First-principles data

With DFT (r2SCAN), we obtain for an O atom (bonded to 2 In, 1 Ga and 1 Zn; 2.46 Å from the defect) at an O vacancy holding one H (charge -1; as H on metal; the missing O was bonded to 3 In and 1 Ga; nearest metals Ga at 2.0 Å, Ga at 2.2 Å, In at 2.3 Å, In at 2.3 Å and In at 2.9 Å) in amorphous InGaZnO4 (remark: not checked against measurements; a learned potential made the glass; metals trap two of the electrons, and in HSE06 such forms are almost never as stable as charge +1; includes a lasting rearrangement of the glass; without the cell's charged background, about 0.2 eV higher per unit of positive charge; with the core hole its sign may differ) a ΔEB(O 1s, initial state) with respect to the pristine-film O average of 0.74 eV and a change in the atom's initial-state O 1s binding energy on introducing the defect of 0.53 eV.